Calculated properties

Compound	System	Method	Remark	Core-level C 1s binding energy (from the vacuum level of the adsorbate-free surface, calibrated to one measured line) [eV]
amorphous SiO2 bearing 4.1 OH groups per square nanometer	C atom (in a molecule with no bond to the surface; bonded to 2 H and 2 C) of intact adsorbed (3-aminopropyl)triethoxysilane, coverage 0.69 × 10¹⁴ cm⁻²	r2SCAN ΔSCF on r2SCAN+rVV10 geometries	its lab check passed, but had no case like this; one small patch, and a learned potential made the glass; the surface is metastable, as it has a lower form	290.64